Calculated properties

We ran DD-RSH-CAM on a tungsten dopant on a tantalum site in ferroelectric LiTaO3 and found that its emission width at 300 K (hole capture at charge 0) is 0.83 eV.
When a beryllium dopant on a boron site in Na3BP2 [P2_1/c] is calculated with r2SCAN with HSE06 band edges (remark: further charges may be stable), the emission width at 300 K (electron capture at charge 0) is 0.35 eV.